Simulation summary

Calculations on an O atom (bonded to 1 Ga and 2 Zn; 2.98 Å from the defect) at an O vacancy holding one H (charge -1; as H on metal; the missing O was bonded to 2 In, 1 Ga and 1 Zn; nearest metals Zn at 1.6 Å, Ga at 2.2 Å, In at 2.4 Å, Ga at 3.1 Å and In at 3.3 Å) in amorphous InGaZnO4 (a-InGaZnO4) with r2SCAN (remark: such values missed their lab check; a learned potential made the glass; metals trap two of the electrons, and in HSE06 such forms are almost never as stable as charge +1) yield a quadrupole coupling C_Q of ¹⁷O of 5.22 MHz and a field-gradient asymmetry η of 0.56.

Calculations on an O atom (bonded to 3 In and 1 Zn; 2.16 Å from the defect) at interstitial H (charge +1; as a hydroxyl; nearest metals Zn at 2.3 Å, Zn at 2.5 Å, Zn at 2.5 Å, In at 2.6 Å and In at 2.7 Å) in amorphous InGaZnO_x (In/Ga/Zn molar ratio 3/1/2) with HSE06 on r²SCAN geometries (remark: such values missed their lab check; a learned potential made the glass; the sign means little, as η is near 1) yield a quadrupole coupling C_Q of ¹⁷O of -2.84 MHz.

Calculations on an O atom (bonded to 4 In; 2.51 Å from the defect) at an O vacancy holding two H (charge 0; as two H on metals; the missing O was bonded to 2 In and 2 Ga; nearest metals Ga at 2.1 Å, In at 2.1 Å, Ga at 2.2 Å, In at 2.5 Å and Ga at 3.3 Å) in indium gallium oxide (amorphous, 3 In per 1 Ga) with r2SCAN (remark: such values missed their lab check; a learned potential made the glass) yield a quadrupole coupling C_Q of ¹⁷O of 1.11 MHz and a field-gradient asymmetry η of 0.84.

Calculations on an O atom (bonded to 1 In, 1 Ga and 2 Zn; 3.71 Å from the defect) at an O vacancy (charge 0; the missing O was bonded to 2 In and 2 Zn; nearest metals In at 1.6 Å, Zn at 1.8 Å, Zn at 2.1 Å, In at 2.3 Å and Ga at 3.7 Å) in amorphous InGaZnO_x (In/Ga/Zn molar ratio 5/1/6) with LAK on r²SCAN geometries (remark: such values missed their lab check; a learned potential made the glass) yield a quadrupole coupling C_Q of ¹⁷O of 3.40 MHz.

With LAK on r²SCAN geometries, we obtain for an O atom (bonded to 1 Ga and 2 Zn; 3.32 Å from the defect) at an O vacancy (charge 0; the missing O was bonded to 2 Ga and 1 Zn; nearest metals Ga at 1.5 Å, Ga at 1.7 Å, Zn at 2.2 Å, Ga at 3.2 Å and Ga at 3.3 Å) in gallium zinc oxide (amorphous, 2 Ga per 1 Zn) (remark: such values missed their lab check; a learned potential made the glass) a quadrupole coupling C_Q of ¹⁷O of 4.68 MHz.

With r2SCAN, we obtain for an O atom (bonded to 2 In, 1 Ga and 1 Zn at 1.94 to 2.25 Å) in amorphous InGaZnO_x (In/Ga/Zn molar ratio 2/1/1) (pristine, quenched model 6) (remark: such values missed their lab check; a learned potential made the glass; the sign means little, as η is near 1) a quadrupole coupling C_Q of ¹⁷O of 1.98 MHz and a field-gradient asymmetry η of 0.90.

With LAK on r²SCAN geometries, we obtain for an O atom (bonded to 4 In; 2.99 Å from the defect) at an O vacancy (charge +2; the missing O was bonded to 3 In and 1 Zn; nearest metals In at 2.5 Å, In at 2.5 Å, In at 2.6 Å, Zn at 2.7 Å and In at 3.3 Å) in amorphous InGaZnO_x (In/Ga/Zn molar ratio 10/1/1) (remark: such values missed their lab check; a learned potential made the glass) a quadrupole coupling C_Q of ¹⁷O of 1.65 MHz.

Calculations on an O atom (bonded to 2 In and 2 Zn; 3.38 Å from the defect) at interstitial H (charge -1; as H on metal; nearest metals In at 1.7 Å, In at 2.4 Å, In at 3.1 Å, Zn at 3.3 Å and Zn at 3.6 Å) in amorphous InGaZnO_x (In/Ga/Zn molar ratio 4/2/3) with r2SCAN (remark: such values missed their lab check; a learned potential made the glass; usually not the lowest form at this charge) yield a quadrupole coupling C_Q of ¹⁷O of -2.68 MHz and a field-gradient asymmetry η of 0.35.

Calculations on an O atom (bonded to 2 Ga and 1 Zn; 3.46 Å from the defect) at interstitial H (charge +1; as a hydroxyl; nearest metals Zn at 2.3 Å, In at 2.5 Å, Zn at 2.6 Å, In at 2.6 Å and In at 2.8 Å) in amorphous InGaZnO_x (In/Ga/Zn molar ratio 2/2/1) with HSE06 on r²SCAN geometries (remark: such values missed their lab check; a learned potential made the glass) yield a quadrupole coupling C_Q of ¹⁷O of 5.39 MHz.

With HSE06 on r²SCAN geometries, we obtain for an O atom (bonded to 1 In and 3 Zn; 3.46 Å from the defect) at interstitial H (charge -1; as a hydroxyl; nearest metals Zn at 2.4 Å, Zn at 2.5 Å, Zn at 2.5 Å, Zn at 2.6 Å and Zn at 2.7 Å) in indium zinc oxide (amorphous, 1 In per 5 Zn) (remark: such values missed their lab check; a learned potential made the glass; metals trap two of the electrons, and in HSE06 such forms are almost never as stable as charge +1; includes a lasting rearrangement of the glass) a quadrupole coupling C_Q of ¹⁷O of -1.93 MHz.

Calculations on an O atom (bonded to 3 In and 1 Zn; 3.32 Å from the defect) at an O vacancy (charge +2; the missing O was bonded to 3 In and 2 Zn; nearest metals In at 2.0 Å, In at 2.4 Å, Zn at 2.5 Å, Zn at 2.7 Å and In at 2.7 Å) in indium zinc oxide (amorphous, 1 In per 1 Zn) with r2SCAN (remark: such values missed their lab check; a learned potential made the glass; the sign means little, as η is near 1) yield a quadrupole coupling C_Q of ¹⁷O of -3.60 MHz and a field-gradient asymmetry η of 0.95.

Calculations on an O atom (bonded to 3 Ga; 3.04 Å from the defect) at an O vacancy (charge 0; the missing O was bonded to 1 In and 1 Ga; nearest metals Ga at 1.6 Å, In at 1.7 Å, Ga at 2.8 Å, Zn at 3.0 Å and Ga at 3.7 Å) in amorphous InGaZnO_x (In/Ga/Zn molar ratio 1/4/1) with LAK on r²SCAN geometries (remark: such values missed their lab check; a learned potential made the glass) yield a quadrupole coupling C_Q of ¹⁷O of -3.66 MHz.

Calculations on an O atom (bonded to 2 In and 1 Ga; to 3 In and 1 Ga without the defect; 3.63 Å from the defect) at interstitial H (charge -1; as a hydroxyl; nearest metals Zn at 2.6 Å, In at 2.8 Å, In at 2.9 Å, In at 3.1 Å and In at 3.1 Å) in amorphous InGaZnO_x (In/Ga/Zn molar ratio 5/1/3) with HSE06 on r²SCAN geometries (remark: such values missed their lab check; a learned potential made the glass; metals trap two of the electrons, and in HSE06 such forms are almost never as stable as charge +1; includes a lasting rearrangement of the glass) yield a quadrupole coupling C_Q of ¹⁷O of -4.84 MHz.

Calculations on an O atom (bonded to 1 Ga and 3 Zn; 3.21 Å from the defect) at interstitial H (charge -1; as H on metal; nearest metals Zn at 1.5 Å, In at 2.0 Å, In at 3.3 Å, Zn at 3.6 Å and In at 3.7 Å) in amorphous InGaZnO_x (In/Ga/Zn molar ratio 1/1/2) with LAK on r²SCAN geometries (remark: such values missed their lab check; a learned potential made the glass; usually not the lowest form at this charge; includes a lasting rearrangement of the glass; the sign means little, as η is near 1) yield a quadrupole coupling C_Q of ¹⁷O of 1.94 MHz.

With LAK on r²SCAN geometries, we obtain for an O atom (bonded to 1 In and 3 Zn; 3.59 Å from the defect) at an O vacancy holding two H (charge +2; as one H on metal and a hydroxyl; the missing O was bonded to 2 In and 2 Zn; nearest metals Zn at 2.0 Å, In at 2.1 Å, In at 2.6 Å, Zn at 3.0 Å and Zn at 3.0 Å) in amorphous In-Zn oxide (In:Zn = 1:2) (remark: such values missed their lab check; a learned potential made the glass) a quadrupole coupling C_Q of ¹⁷O of 1.93 MHz.

Calculations on an O atom (bonded to 2 In, 1 Ga and 1 Zn at 1.90 to 2.40 Å) in amorphous InGaZnO_x (In/Ga/Zn molar ratio 2/1/2) (pristine, quenched model 3) with LAK on r²SCAN geometries (remark: such values missed their lab check; a learned potential made the glass) yield a quadrupole coupling C_Q of ¹⁷O of 1.11 MHz.

With LAK on r²SCAN geometries, we obtain for an O atom (bonded to 4 Ga at 1.90 to 2.11 Å) in amorphous Ga2O3 (a-Ga2O3) (pristine, quenched model 1) (remark: such values missed their lab check; a learned potential made the glass) a quadrupole coupling C_Q of ¹⁷O of 1.71 MHz.

Calculations on an O atom (bonded to 4 In at 2.07 to 2.46 Å) in amorphous In-Ga oxide (In:Ga = 2:1) (defect-free, quenched sample 1) with r2SCAN (remark: such values missed their lab check; a learned potential made the glass; the sign means little, as η is near 1) yield a quadrupole coupling C_Q of ¹⁷O of -2.74 MHz and a field-gradient asymmetry η of 0.90.

Calculations on an O atom (bonded to 2 In and 2 Zn; 2.59 Å from the defect) at interstitial H (charge -1; as H on metal; nearest metals In at 1.8 Å, Zn at 2.1 Å, In at 2.6 Å, Zn at 2.8 Å and In at 3.0 Å) in amorphous InGaZnO_x (In/Ga/Zn molar ratio 4/1/1) with HSE06 on r²SCAN geometries (remark: such values missed their lab check; a learned potential made the glass; usually not the lowest form at this charge) yield a quadrupole coupling C_Q of ¹⁷O of -1.62 MHz.

Calculations on an O atom (bonded to 1 In and 3 Ga; 3.47 Å from the defect) at interstitial H (charge -1; as H on metal; nearest metals Ga at 1.6 Å, In at 1.8 Å, Ga at 3.3 Å, In at 3.3 Å and In at 3.5 Å) in indium gallium oxide (amorphous, 1 In per 1 Ga) with HSE06 on r²SCAN geometries (remark: such values missed their lab check; a learned potential made the glass; usually not the lowest form at this charge; includes a lasting rearrangement of the glass) yield a quadrupole coupling C_Q of ¹⁷O of 1.95 MHz.

With LAK on r²SCAN geometries, we obtain for an O atom (bonded to 1 In and 2 Ga; 2.66 Å from the defect) at an O vacancy holding two H (charge 0; as two H on metals; the missing O was bonded to 2 In, 1 Ga and 1 Zn; nearest metals In at 1.8 Å, Ga at 2.1 Å, Zn at 2.4 Å, In at 2.4 Å and In at 3.4 Å) in amorphous InGaZnO_x (In/Ga/Zn molar ratio 2/3/1) (remark: such values missed their lab check; a learned potential made the glass) a quadrupole coupling C_Q of ¹⁷O of 5.29 MHz.

Calculations on an O atom (bonded to 2 Ga and 2 Zn; 3.31 Å from the defect) at an O vacancy (charge 0; the missing O was bonded to 1 Ga and 2 Zn; nearest metals Ga at 1.5 Å, Zn at 1.6 Å, Zn at 2.0 Å, Ga at 3.1 Å and Zn at 3.6 Å) in gallium zinc oxide (amorphous, 1 Ga per 2 Zn) with r2SCAN (remark: such values missed their lab check; a learned potential made the glass) yield a quadrupole coupling C_Q of ¹⁷O of -2.65 MHz and a field-gradient asymmetry η of 0.73.

With LAK on r²SCAN geometries, we obtain for an O atom (bonded to 2 Ga and 1 Zn; 3.16 Å from the defect) at interstitial H (charge +1; as a hydroxyl; nearest metals Zn at 2.4 Å, In at 2.5 Å, In at 2.8 Å, Ga at 2.9 Å and Zn at 2.9 Å) in amorphous InGaZnO_x (In/Ga/Zn molar ratio 1/3/2) (remark: such values missed their lab check; a learned potential made the glass) a quadrupole coupling C_Q of ¹⁷O of 4.30 MHz.

Calculations on an O atom (bonded to 3 Ga; 2.67 Å from the defect) at an O vacancy holding one H (charge -1; as H on metal; the missing O was bonded to 3 Ga; nearest metals Ga at 2.1 Å, Ga at 2.2 Å, Ga at 2.3 Å, Ga at 3.1 Å and Ga at 3.7 Å) in indium gallium oxide (amorphous, 1 In per 5 Ga) with LAK on r²SCAN geometries (remark: such values missed their lab check; a learned potential made the glass; metals trap two of the electrons, and in HSE06 such forms are almost never as stable as charge +1; includes a lasting rearrangement of the glass) yield a quadrupole coupling C_Q of ¹⁷O of 4.50 MHz.

With r2SCAN, we obtain for an O atom (bonded to 3 In and 1 Zn; to 3 In and 2 Zn without the defect; 2.68 Å from the defect) at an O vacancy holding two H (charge 0; as two H on metals; the missing O was bonded to 3 In and 1 Zn; nearest metals In at 2.1 Å, Zn at 2.1 Å, In at 2.2 Å, In at 2.6 Å and Zn at 2.9 Å) in indium zinc oxide (amorphous, 1 In per 3 Zn) (remark: such values missed their lab check; a learned potential made the glass) a quadrupole coupling C_Q of ¹⁷O of 5.15 MHz and a field-gradient asymmetry η of 0.47.

Calculations on an O atom (bonded to 4 In at 2.09 to 2.16 Å) in amorphous In2O3 (a-In2O3) (pristine, quenched model 4) with r2SCAN (remark: such values missed their lab check; a learned potential made the glass) yield a quadrupole coupling C_Q of ¹⁷O of 1.57 MHz and a field-gradient asymmetry η of 0.69.

With LAK on r²SCAN geometries, we obtain for an O atom (bonded to 1 In and 3 Zn; 2.84 Å from the defect) at interstitial H (charge -1; as H on metal; nearest metals Zn at 1.7 Å, Zn at 1.8 Å, Zn at 2.2 Å, Zn at 2.7 Å and Zn at 2.9 Å) in amorphous InGaZnO_x (In/Ga/Zn molar ratio 1/1/4) (remark: such values missed their lab check; a learned potential made the glass; usually not the lowest form at this charge) a quadrupole coupling C_Q of ¹⁷O of -3.28 MHz.